{"compound": "W segregated at the Σ5 (210)[001] symmetric tilt grain boundary in fcc Cu", "system": "replacing Cu at the most open boundary site, coverage of one solute atom per 0.86 nm²", "method": "r2SCAN", "remark": "this method missed its lab check", "segregation energy relative to a substitutional site in bulk Cu (negative = favorable segregation) [eV]": -0.32}